Calculated properties

bare Ru(0001) slab, surface Ru atom (bonded to H and 9 Ru; level with the adsorbate-free surface's top heavy atom; one of 2 alike) beside the adsorbed product of the step C5H5* → C5H4* + H* (earlier: Cp is adsorbed alone), surface concentration Γ = 0.99 nm⁻²
functional: PBEsol ΔSCF on r²SCAN+rVV10 geometries
remark: its lab check passed, but had no case like this; the product may have lower forms
core-level Ru 3d5/2 binding energy (from the Fermi level, calibrated to one measured line): 279.71 eV
core-level Ru 3d5/2 binding-energy shift (relative to the substrate's own line): -0.28 eV